Simulation summary

Q: What does PBEsol give for the band of the Si-O stretch of OH bonded to Si (mixed with the motion of the slab's own bonds; one mode per cell) at the reacting site after the step O-Hf(C5H5)(NMe2)2* → O-HfH(C5H5)(NMe2)* + MeN=CH2 (earlier: HfCp(NMe2)3 binds at O-H and loses NMe2 as HNMe2) on (101) surface of α-cristobalite SiO2 with 4.9 Q³ silanols/nm² (1.6 nm² cell) (remark: the product may have lower forms)?
A: The mean length of the stretching bonds is 1.636 Å.